First-principles data

According to r2SCAN, interstitial S in W (Im-3m) (most stable site, S next to 6 W) has a closest S-W contact of 2.12 angstrom and a distance from S to the nearest ideal W lattice site of 1.59 angstrom.
According to harmonic transition-state theory on RPBE//rev-vdW-DF2, the reaction SiH3OC(CH3)(CHC(CH3)(O))* → acac* + SiH3* on Mo(110) (acac: acetylacetonate) (remark: a lower, chelated state may have been missed; it probably has a faster way to split) has a 200 °C forward rate constant, log10(k/s⁻¹) of 9.9, a 300 °C forward rate constant, log10(k/s⁻¹) of 10.4 and a 400 °C forward rate constant, log10(k/s⁻¹) of 10.8.
According to r2SCAN-D4/SMD//B3LYP-D4 with 12 explicit outer waters, the conversion of [Hf(H3SiO4)(OH)3(H2O)2] to [Hf(H3SiO4)2(OH)2(H2O)2] in water with uptake of H4SiO4 and release of H2O (ligand, in any protonation state: silicate) (remark: not checked against measurements, and ωB97M-V/SMD's mean absolute error on binding constants is 1.8 log units) has a decadic logarithm of Keq at 25 °C of 3.3.
According to ωB97M-V//ωB97X-D3(BJ), the gas-phase dissociative electron attachment e⁻ + AlH3(SMe2) → AlH2(SMe2) + H⁻ (remark: not checked against measurements) has a thermodynamic threshold (T = 0 K) of 2.98 eV.
According to harmonic transition-state theory on RPBE//rev-vdW-DF2, the Co(0001) surface reaction H* + Zn(C2H5)* → C2H6* + Zn* has a log10(kf/s⁻¹) at 200 °C, per site at unit coverages of -5.2, a log10(kf/s⁻¹) at 300 °C, per site at unit coverages of -2.0, a log10(kf/s⁻¹) at 400 °C, per site at unit coverages of 0.2 and a log10 of the site-normalized backward rate constant in s⁻¹ at unit coverages, 300 °C of -2.0.
According to HSE06 on r2SCAN geometries, an O atom (bonded to 1 In, 1 Ga and 1 Zn; 2.93 Å from the defect) at an O vacancy (charge +2; the missing O was bonded to 2 In, 1 Ga and 1 Zn; nearest metals Zn at 2.5 Å, In at 2.5 Å, Ga at 2.7 Å, In at 2.8 Å and Zn at 3.1 Å) in non-crystalline InGaZnO4 (remark: such values missed their lab check; a learned potential made the glass) has an oxygen-17 quadrupolar coupling C_Q of 6.11 MHz.
According to PBEsol (partly with r2SCAN force constants) + T-matrix and Boltzmann transport, Pt(C) in β-SiC (1 × 10²⁰ cm⁻³ defects in the +1 charge state, 1 unpaired electron each, excluding scattering by free carriers) (remark: the same calculation in r2SCAN missed its lab check on dopants that give free carriers; the defect's scattering is probably a little low; leaves out scattering by the defect's spin or reorientation; from a small supercell, whose images affect the defect strongly; rough, as it relaxed to another structure than r2SCAN's; that move may be an artifact of one k-point; rough, as its distortion may be an artifact of one k-point) has a 200 K lattice thermal conductivity of 165 W/mK, a 400 K lattice thermal conductivity of 123 W/mK and a 600 K lattice thermal conductivity of 96.0 W/mK.
According to r2SCAN, W migration by the vacancy mechanism in Ti2CN (I41/amd) (an ordered alloy, on Ti's site, paired with a vacancy of Ti) has a QTAIM charge of W in the ground-state configuration of 1.90 e, a magnetic moment of the tungsten atom in the minimum-energy configuration of 0.0 Bohr magnetons, a relaxation volume in the lowest-energy state of -1.2 Å³, a minimum W-C distance in the ground state of 1.97 angstrom and a minimum W-N distance in the ground state of 2.14 angstrom.
At the LAK on r2SCAN geometries level, amorphous indium-zinc oxide (1:3 In:Zn) (defects: none) (remark: such values missed their lab check; a learned potential made the glass) shows a mean size of the quadrupole coupling C_Q of ⁶⁷Zn (highest of 4 quenched samples) of 21.5 MHz and a scatter (1σ) of the mean size of the quadrupole coupling C_Q of ⁶⁷Zn (over 4 quenched samples) of 0.6 MHz.
At the RPBE-D3//r2SCAN+rVV10 level, AlCl3/m-ZrO2(-111) (clean surface) (coverage 0.75 per nm², reacted: split into AlCl2 (on O and Zr) and Cl (on Zr), 1 Al-Cl bond opened) (remark: not checked against measurements; counts from the monomer, though the vapour can be largely dimers; other products may be lower) shows a reaction energy for chemisorption from the gas, with reaction at the surface (negative = exothermic) of -2.82 eV.
According to rev-vdW-DF2, the reaction CH2C* → CH2* + C* on Si-terminated TiSi(210) (axes b < c < a) (remark: not checked against measurements; the surface itself rearranges) has a reaction energy with each species adsorbed separately of 0.58 eV.
At the r2SCAN level, an N vacancy with added F near the interface of Al2O3 on GaN(0001) (1.5 Å into the GaN from interface 1, the Ga face, (0001), of GaN against Al2O3) (remark: one site in one model; not checked against measurements) shows a binding energy of F relative to a free F atom (positive if bound), charge state 0 before and after binding of 5.13 eV.